## Al2 O3 (R-3c, no. 167), corundum phase, (10-10) biaxial tension, equal in-plane strains, relaxed along the plane normal
r2SCAN results
remark: past the first instability in r2SCAN
distance between the Al-O neighbours that the load stretches most (at 12% biaxial strain): 2.808 Å

## adsorbed layer of CN on Al-terminated RuAl(100), cell cross-section 1.07 nm^2
r²SCAN+rVV10//rev-vdW-DF2 results
remark: not checked against measurements
mean formation energy per adsorbate (0.9 per nm², against CH4(g), NH3(g) and H2(g)): 2.41 eV
mean formation energy per adsorbate (3.7 per nm², against CH4(g), NH3(g) and H2(g)): 2.45 eV
mean formation energy per adsorbate (5.6 per nm², against CH4(g), NH3(g) and H2(g)): 2.51 eV
mean formation energy per adsorbate (7.4 per nm², against CH4(g), NH3(g) and H2(g)): 2.62 eV